Computed values

We ran r2SCAN+rVV10 on LiGaZrCl6 [P-31c] and found that its mean net atomic charge of Li from Bader analysis is 0.91 e, its mean net atomic charge of Ga from Bader analysis is 0.81 e, its mean net atomic charge of Zr from Bader analysis is 2.45 e and its mean net atomic charge of Cl from Bader analysis is -0.70 e.

We ran r2SCAN+rVV10 on Rb<sub>5</sub>I<sub>4</sub>Cl [No. 71] and found that its EFG V<sub>zz</sub> (Cl) is -1.01 ×10²¹ V/m², its asymmetry parameter of the electric field gradient at Cl is 0.29, its absolute value of eQV_zz/h at the chlorine nucleus is 2.00 MHz and its max. NQR freq. (Cl) is 1.01 MHz.

When C<sub>8</sub>H<sub>10</sub>FN<sub>3</sub>O<sub>5</sub> [No. 4] is calculated with r2SCAN+rVV10 shifted to the HSE06 gap, the refractive index along the b axis at 589 nm is 1.61, the refractive index at 589 nm in a direction 39° from the a axis is 1.62 and the refractive index at 589 nm at 48° to the c axis is 1.78.

When Y3GaO6 [Cmc21] is calculated with r2SCAN shifted to the HSE06 gap, the refractive index n along [100] at λ = 589 nm is 1.92, the refractive index along the b axis at 589 nm is 1.92 and the index of refraction along c at a wavelength of 589 nm is 1.95.

When ZnZr<sub>7</sub> [No. 123] is calculated with r²SCAN, the DOS at E<sub>F</sub> is 1.10 per eV per atom.

We ran r²SCAN on EuO6SbTi [P312] and found that its EFG V<sub>zz</sub> (Ti) is 1.64 ×10²¹ V/m², its asymmetry parameter of the electric field gradient at Ti is 0.01, its absolute value of eQV_zz/h at the titanium nucleus is 9.77 MHz, its max. NQR freq. (Ti) is 2.09 MHz, its EFG V<sub>zz</sub> (Sb) is 2.46 ×10²¹ V/m² and its asymmetry parameter of the electric field gradient at Sb is 0.00.

When Ta<sub>3</sub>CaS<sub>6</sub> [No. 193] is calculated with r²SCAN, the unscreened intraband plasma energy is 2.25 eV, the lowest unscreened intraband plasma energy over electric-field directions is 1.01 eV, the energy of the lowest plasmon mode is 0.87 eV, the width of the transparency window above the plasmon is 1.11 eV, the solar energy absorption of an opaque layer is 71 % and the visible light transmission (VLT) through a 10 nm film is 55 %.

We ran r²SCAN on Na3MnCr3S8 [R-3m] and found that its electron density-of-states effective mass is 0.81 mₑ, its effective density of states in the conduction band at 300 K is 1.8e+19 cm⁻³, its splitting between the lowest CB and the next like-spin CB is 0.72 eV, its energy offset to the CBM of the other spin channel is 0.81 eV, its valence-band hole effective mass is 5.8 mₑ and its m<sub>dh</sub>* is 7.8 mₑ.

We ran r²SCAN on LiCs<sub>3</sub>P<sub>2</sub>O<sub>7</sub> [No. 20] and found that its enthalpy of formation is -2.46 eV per atom.

We ran r2SCAN shifted to the HSE06 gap on Ru<sub>3</sub>V<sub>2</sub>Ge<sub>2</sub> [No. 160] and found that its theoretical absorption threshold measured from the band-gap energy is 0.74 eV, its absorption threshold for vertical transitions at α = 10 μm⁻¹ is 1.78 eV, its direct-transition absorption coefficient α(589 nm) is 56 per μm and its photovoltaic efficiency limit of a 0.5 μm film from direct optical transitions is 12.6 %.

When LuNaRb<sub>2</sub>I<sub>6</sub> [No. 225] is calculated with r2SCAN+SOC, the hole-band spin splitting is 0.00 meV, the VB spin-splitting coefficient α is 0.00 eV Å, the conduction-band spin splitting Δ<sub>c</sub> is 0.00 meV and the conduction band spin splitting parameter α<sub>c</sub> is 0.00 eV Å.

We ran HSE on MnMgF<sub>4</sub> [No. 14] and found that its largest unsigned sphere-projected magnetic moment among manganese sites is 4.25 μ_B.

When VPd6Ag3 [P21/m] is calculated with r²SCAN, the mean net atomic charge of V from Bader analysis is 1.29 e, the mean net atomic charge of Pd from Bader analysis is -0.27 e and the mean net atomic charge of Ag from Bader analysis is 0.11 e.

When K2MnRh2S6 [C2/m] is calculated with r²SCAN, the max. atomic-sphere spin moment m<sub>s</sub> is 3.09 μ_B.

We ran r²SCAN on Al<sub>3</sub>Pd<sub>2</sub>MnTi<sub>3</sub> [No. 189] and found that its number of electrons in occupied 3p states per Al atom is 2.5 and its barycentre of the filled part of the Al 3p band referenced to the Fermi energy is -3.31 eV.

We ran HSE on CsRbAuCl [R3m] and found that its theoretical electronic band gap is 3.32 eV.

When Zr2GaGe3 [Amm2] is calculated with r²SCAN (remark: metallic, and in good metals electrons carry most of the heat), the κ<sub>e</sub> (Wiedemann–Franz, 300 K) is 35 W/(m·K), the K/G is 1.42, the speed of sound (longitudinal) is 5.61 km/s, the transverse elastic wave velocity v<sub>t</sub> is 3.38 km/s, the average speed of sound is 3.74 km/s, the θ<sub>D</sub> is 424 K and the minimum lattice thermal conductivity is 1.0 W/(m·K).

We ran r²SCAN on SnAl<sub>7</sub>Ba<sub>2</sub> [No. 115] and found that its number of electrons in occupied 5p states per Ba atom is 5.9, its barycentre of the filled part of the Ba 5p band referenced to the Fermi energy is -13.90 eV, its number of electrons in occupied 3p states per Al atom is 2.3, its barycentre of the filled part of the Al 3p band referenced to the Fermi energy is -3.05 eV, its number of electrons in occupied 5s states per Sn atom is 1.4 and its barycentre of the filled part of the Sn 5s band referenced to the Fermi energy is -7.71 eV.

When ScHf3Zr2 [P-62m] is calculated with r²SCAN, the unscreened intraband plasma energy is 3.22 eV, the lowest unscreened intraband plasma energy over electric-field directions is 2.94 eV, the energy of the lowest plasmon mode is 7.93 eV, the plasmonic figure of merit −ε′/ε″ at 633 nm is 0.00, the solar energy absorption of an opaque layer is 41 % and the visible light transmission (VLT) through a 10 nm film is 18 %.

When ScTe<sub>5</sub> [No. 63] is calculated with r2SCAN+rVV10, the C11 is 75.2 GPa, the C12 is 5.5 GPa, the C13 is 20.0 GPa, the C22 is 30.8 GPa, the C23 is 5.7 GPa and the C33 is 67.0 GPa.

We ran r²SCAN on ZnYF<sub>6</sub> [No. 225] and found that its ⟨V<sub>Bader</sub>⟩(Y) is 12.5 Å³, its ⟨V<sub>Bader</sub>⟩(Zn) is 7.2 Å³ and its ⟨V<sub>Bader</sub>⟩(F) is 16.7 Å³.

When RbSH [No. 11] is calculated with r2SCAN+rVV10, the electron effective mass at 15° from [101] is 0.49 mₑ and the m<sub>e</sub>* perpendicular to that axis is 0.38 mₑ.

When Zn<sub>2</sub>AuCu<sub>2</sub>Ni<sub>2</sub> [No. 12] is calculated with r²SCAN, the ⟨V<sub>Bader</sub>⟩(Ni) is 11.6 Å³, the ⟨V<sub>Bader</sub>⟩(Cu) is 11.9 Å³, the ⟨V<sub>Bader</sub>⟩(Au) is 17.9 Å³ and the ⟨V<sub>Bader</sub>⟩(Zn) is 11.4 Å³.

When murchisite (Cr5S6) [P-31c] is calculated with r²SCAN, the reflectance dip wavelength is 450 nm and the reflectivity at the dip wavelength is 27 %.